Simulation summary

Task: estimate the ωB97M-V/SMD//B3LYP-D4 result for Si-O scission by HF with HOAc (aqueous, SiO2 modeled as the cluster Si(OSiH3)(OH)2-OSiH3) (3 further explicit waters, etchant at 1 mol/L, its parts already together, associative path) (remark: this method missed its lab check).
Answer: ΔE_elec of the product complex vs. separated reactants -60.3 kJ mol⁻¹

Task: estimate the ωB97M-V/SMD//B3LYP-D4 result for the Ge-Si oxidation reaction of Ge(SiH3)(OH)2-SiH3 (a molecular model of SiGe) with aqueous peroxyacetic acid (3 further explicit waters, etchant at 1 mol/L, multistep oxidation) (remark: this method missed its lab check).
Answer: ΔE_elec of the product complex vs. separated reactants -510.7 kJ mol⁻¹

Q: What does ωB97M-V/SMD//B3LYP-D4 give for the reaction Si(SiH3)2(OH)-SiH3 + OH⁻ (Si-Si cleavage, aqueous, Si cluster model) (1 further explicit water, etchant at 1 mol/L, associative path) (remark: this method missed its lab check; with so few waters the separated reactants lie too high, so the etchant seems too reactive)?
A: The ΔE_elec of the product complex vs. separated reactants is -154.5 kJ mol⁻¹.

Task: estimate the ωB97M-V/SMD//B3LYP-D4 result for the Si-N cleavage reaction in the SiN_x wet etch by aqueous H3PO4 (model cluster Si(NH2)2F-NHSiH3) (4 further explicit waters, etchant at 1 mol/L, associative path) (remark: this method missed its lab check).
Answer: ΔE_elec of the product complex vs. separated reactants -170.7 kJ mol⁻¹

Q: What does ωB97M-V/SMD//B3LYP-D4 give for the SiON wet-etch step in which HF cleaves the Si-N bond of the model cluster Si(OSiH3)2(OH)-NHSiH3 in water (3 further explicit waters, etchant at 1 mol/L, associative path) (remark: this method missed its lab check)?
A: The ΔE_elec of the product complex vs. separated reactants is -72.6 kJ mol⁻¹.

Task: estimate the ωB97M-V/SMD//B3LYP-D4 result for the aqueous cleavage of the Si-O bond of Si(OH)3-OSiH3 (a cluster model of SiO2) by water (4 further explicit waters, in pure water, associative path) (remark: this method missed its lab check).
Answer: ΔE_elec of the product complex vs. separated reactants -38.3 kJ mol⁻¹

Task: estimate the ωB97M-V/SMD//B3LYP-D4 result for the cleavage of the Si–Si bond in the Si cluster model Si(OH)3-SiH2OH by HF in water (3 further explicit waters, etchant at 1 mol/L, associative path) (remark: this method missed its lab check).
Answer: ΔE_elec of the product complex vs. separated reactants -188.4 kJ mol⁻¹

Q: What does ωB97M-V/SMD//B3LYP-D4 give for the reaction Si(SiH3)2(OH)-SiH3 + NH2O⁻ (Si-Si cleavage, aqueous, Si cluster model) (3 further explicit waters, etchant at 1 mol/L, associative path) (remark: this method missed its lab check)?
A: The ΔE_elec of the product complex vs. separated reactants is -156.8 kJ mol⁻¹.